With LDA, we obtain for AlNbN2 (space group R-3m) a density of states within about 0.2 eV of the Fermi level of 0.226 states/eV per atom.

Calculations on an As_Si center (next to 2 Nb, 6 Si and 4 Ta) in ordered Nb0.5Ta0.5Si (space group Pmm2) (6.25% As) with GGA-PBEsol yield a density of states within about 0.4 eV of the Fermi level of 0.440 states/eV per atom.

Calculations on a Si_P center in SnNaP (space group Cmc21) (under +1% of biaxial strain in the (10-10) plane (on the ordered crystal's own axes), 1 in 8) with GGA-PBE (remark: doubtful) yield a net spin moment of the cell of 0.237 μB and a largest spin moment on one atom of 0.028 μB.

With r²SCAN, we obtain for a sheet of B4N3P (space group R-3m) (2 layers) an electron affinity of 2.94 eV.